DFT results

Within DFT-r2SCAN, ordered Ge0.125Si0.875C in No. 156 (-1% [0001] uniaxial strain) is found to have a mean transverse strain of 0.088 %.

Within DFT-r2SCAN, TiFe2BaO6 in No. 146 (+2% [0001] uniaxial strain) is found to have a lattice constant a of 5.319 Å, a lattice constant c of 14.58 Å, a density of 5.476 g/cm³, a mean distance to the nearest neighbour of 2.014 Å, a shortest distance from O to its first shell of neighbours of 1.922 Å and a longest distance from O to its first shell of neighbours of 2.199 Å.

Within DFT (LDA), CuRuTi2 in No. 99 (remark: doubtful: it includes the strain energy of another functional's geometry) is found to have an energy of formation of -0.2 eV per atom.

sulvanite (VCu3S4) was studied in DFT-PBE, where its lowest optical phonon at the zone centre (negative if imaginary) equals 91.40 cm⁻¹, its mean electronic relative permittivity equals 7.143, its long-wavelength refractive index (mean over directions) equals 2.673 and its birefringence (extraordinary less ordinary index) equals 0.000.